Computed values

Task: estimate the PET-OMat-S (machine-learned potential) result for Hf2AlAsTe2 (P-4m2).
Answer: polycrystalline shear modulus in the Voigt-Reuss-Hill approximation 38.90 GPa, Hill-averaged Young's modulus 91.89 GPa, elastic stiffness constant C11 157.9 GPa, elastic stiffness constant C12 58.40 GPa, elastic stiffness constant C13 32.37 GPa and elastic stiffness constant C33 30.32 GPa

Q: What does MACE-MPA-0 (machine-learned potential) give for Co2Ir2NiCu3 intermetallic (P1, triclinic) (2/2 SL)?
A: The polycrystalline shear modulus in the Voigt-Reuss-Hill approximation is 78.78 GPa, the Hill-averaged Young's modulus is 208.4 GPa, the Poisson's ratio (Voigt–Reuss–Hill average) is 0.323, the polycrystalline P-wave velocity is 4.889 km s⁻¹, the transverse sound velocity vt of the polycrystalline aggregate is 2.500 km s⁻¹ and the Debye characteristic temperature from elastic data is 360.5 K.

Task: estimate the PET-MAD-S 1.6 (machine-learned potential) result for SnPbSi4Ge6 (Pmm2) (1 + 1 superlattice).
Answer: polycrystalline shear modulus in the Voigt-Reuss-Hill approximation 37.68 GPa, Hill-averaged Young's modulus 94.87 GPa, Poisson's ratio (Voigt–Reuss–Hill average) 0.259, polycrystalline P-wave velocity 4.789 km s⁻¹, transverse sound velocity vt of the polycrystalline aggregate 2.731 km s⁻¹ and Debye characteristic temperature from elastic data 313.5 K

Task: estimate the MACE-MPA-0 (machine-learned potential) result for the vanadium chromium sulfide VCrS4 (I-4, tetragonal) (1/1 SL).
Answer: polycrystalline shear modulus in the Voigt-Reuss-Hill approximation 8.83 GPa, Hill-averaged Young's modulus 22.62 GPa and ω_max(Γ) of the simulation cell 366.1 cm^-1

Task: estimate the PET-OMat-S (machine-learned potential) result for the palladium nickel selenide PdNiSe4 (P2/m, monoclinic).
Answer: polycrystalline shear modulus in the Voigt-Reuss-Hill approximation 21.49 GPa, Hill-averaged Young's modulus 56.99 GPa and ω_max(Γ) of the simulation cell 256.9 cm^-1

Task: estimate the PET-MAD-S 1.6 (machine-learned potential) result for LiTaNCl (P-6m2).
Answer: polycrystalline shear modulus in the Voigt-Reuss-Hill approximation 37.59 GPa, Hill-averaged Young's modulus 96.87 GPa, elastic stiffness constant C11 281.8 GPa, elastic stiffness constant C12 119.6 GPa, elastic stiffness constant C13 6.31 GPa and elastic stiffness constant C33 68.11 GPa

Q: What does PET-OMAD-S (machine-learned potential) give for Mg3Sb2As2P2 (P-42m) (2 + 2 superlattice)?
A: The polycrystalline shear modulus in the Voigt-Reuss-Hill approximation is 5.57 GPa, the Hill-averaged Young's modulus is 16.11 GPa, the Poisson's ratio (Voigt–Reuss–Hill average) is 0.446, the polycrystalline P-wave velocity is 3.918 km s⁻¹, the transverse sound velocity vt of the polycrystalline aggregate is 1.226 km s⁻¹ and the Debye characteristic temperature from elastic data is 139.8 K.

Q: What does MACE-MPA-0 (machine-learned potential) give for Al1 As2 P2 Sb3 (Pm, monoclinic) (2/2 SL)?
A: The polycrystalline shear modulus in the Voigt-Reuss-Hill approximation is 15.10 GPa, the Hill-averaged Young's modulus is 40.46 GPa, the Poisson's ratio (Voigt–Reuss–Hill average) is 0.340, the polycrystalline P-wave velocity is 3.490 km s⁻¹, the transverse sound velocity vt of the polycrystalline aggregate is 1.719 km s⁻¹ and the Debye characteristic temperature from elastic data is 197.7 K.